Calculated properties

- gallium zinc oxide (amorphous, 5 Ga per 1 Zn), random atom, no defects introduced: HSE06 ΔSCF on r²SCAN geometries (remark: not checked against measurements; a learned potential made the glass) core-level Zn 2p binding-energy shift (relative to its element's mean in the defect-free film, mean over the 3 sites where it's bonded to 5 O) -0.15 eV